We ran r2SCAN+rVV10 on rutile TiO2 with 2 In for Ti and 1 O vacancy in 24 formula units (lowest arrangement found, stress-free, space group P1) (remark: not checked against measurements; the rutile cell can't hold a distortion that may lower it) and found that its average Ti–ligand bond length is 1.941 Å, its length of the shortest bond to any titanium atom is 1.757 Å, its ECoN(Ti) is 5.6, its maximum atomic displacement of Ti relative to its ideal position is 0.37 Å, its average In–ligand bond length is 2.133 Å and its length of the shortest bond to any indium atom is 2.116 Å.
We ran r2SCAN+rVV10 on anatase TiO2 with 1 Lu for Ti and 1 Ta for Ti in 16 formula units (lowest arrangement found, stress-free, space group Pm) (remark: not checked against measurements) and found that its average Ti–ligand bond length is 1.949 Å, its length of the shortest bond to any titanium atom is 1.856 Å, its ECoN(Ti) is 5.9, its maximum atomic displacement of Ti relative to its ideal position is 0.14 Å, its average Lu–ligand bond length is 2.107 Å and its length of the shortest bond to any lutetium atom is 2.065 Å.
When anatase-phase TiO₂ in which 2 In and 1 Mo replace Ti atoms in a cell of 16 formula units (minimum-energy configuration among those examined, symmetry C2, at zero applied stress) is calculated with r2SCAN+rVV10 (remark: not checked against measurements), the average Ti–ligand bond length is 1.948 Å, the length of the shortest bond to any titanium atom is 1.870 Å, the ECoN(Ti) is 5.9, the maximum atomic displacement of Ti relative to its ideal position is 0.15 Å, the average In–ligand bond length is 2.107 Å and the length of the shortest bond to any indium atom is 2.058 Å.
We ran r2SCAN+rVV10 on TiO₂ in the rutile structure with Sc on 1 of the Ti sites and Li on 1 of the interstitial sites in 16 formula units (minimum-energy configuration among those examined, symmetry P1, at zero applied stress) (remark: not checked against measurements; the rutile cell can't hold a distortion that may lower it) and found that its average Ti–ligand bond length is 1.951 Å, its length of the shortest bond to any titanium atom is 1.838 Å, its ECoN(Ti) is 5.8, its maximum atomic displacement of Ti relative to its ideal position is 0.25 Å, its average Sc–ligand bond length is 2.075 Å and its length of the shortest bond to any scandium atom is 2.056 Å.